DFT results

When a neutral platinum vacancy (V_Pt) (site 2 of 4) in CaLa3Pt8 in R3m (periodic cell with 48 atoms) is calculated with PBEsol, the density of states N(E) averaged over approximately E_F ± 0.4 eV is 0.532 states/eV per atom.
When a silicon substitutional on germanium (Si_Ge) in GePt2Y in Pnma (site fraction 1/8) is calculated with r²SCAN, the density of states N(E) averaged over approximately E_F ± 0.4 eV is 0.341 states/eV per atom.
When ordered PtSSe0.8Te0.2 in P3m1 is calculated with HISS, the density of states N(E) averaged over approximately E_F ± 0.4 eV is 0.147 states/eV per atom.
When SrCu3Ge2 in C2/m is calculated with r²SCAN, the density of states N(E) averaged over approximately E_F ± 0.4 eV is 0.383 states/eV per atom.
We ran r²SCAN+rVV10 on a neutral Ca interstitial in CaAu6Ge2 in P4/mmm (36-atom cell) and found that its density of states N(E) averaged over approximately E_F ± 0.4 eV is 0.289 states/eV per atom.
We ran r²SCAN+rVV10 on Co2CuNb in Fm-3m and found that its density of states N(E) averaged over approximately E_F ± 0.4 eV is 0.486 states/eV per atom.
When N5Ta3V2 in P-6m2 is calculated with HSE06, the density of states N(E) averaged over approximately E_F ± 0.4 eV is 0.042 states/eV per atom.
We ran SCAN on TaSi2 in P3212 and found that its density of states N(E) averaged over approximately E_F ± 0.4 eV is 0.290 states/eV per atom.
We ran optB88-vdW on Ta2VW3 in P4/mmm and found that its density of states N(E) averaged over approximately E_F ± 0.4 eV is 0.792 states/eV per atom.
We ran r²SCAN on a neutral palladium vacancy (V_Pd) in CuGaIrPd in F-43m (periodic cell with 32 atoms) and found that its density of states N(E) averaged over approximately E_F ± 0.4 eV is 0.425 states/eV per atom.
We ran r²SCAN on B4CrW3 in P1 and found that its density of states N(E) averaged over approximately E_F ± 0.4 eV is 0.418 states/eV per atom.
We ran r²SCAN+SOC on a titanium substitutional on vanadium (Ti_V) in vanadium aluminum carbide MAX phase in P63/mmc (site fraction 1/16) and found that its density of states N(E) averaged over approximately E_F ± 0.4 eV is 0.513 states/eV per atom.
We ran WC on Pt substituting for Li in LiIrPb2O6 in R3 (1 in 4) and found that its density of states N(E) averaged over approximately E_F ± 0.4 eV is 0.421 states/eV per atom.
When AgTa8 in I4/mmm is calculated with r²SCAN, the density of states N(E) averaged over approximately E_F ± 0.4 eV is 0.866 states/eV per atom.
When Ge substituting for In in Sc3InO2 in Pmmn (1 in 4) is calculated with r²SCAN+D3(BJ), the density of states N(E) averaged over approximately E_F ± 0.4 eV is 0.355 states/eV per atom.
When a sulfur substitutional on oxygen (S_O) (next to 2 Ir and 1 Mg) in IrMgO4 in Pnc2 (site fraction 1/16) is calculated with vdW-DF2, the density of states N(E) averaged over approximately E_F ± 0.4 eV is 0.655 states/eV per atom.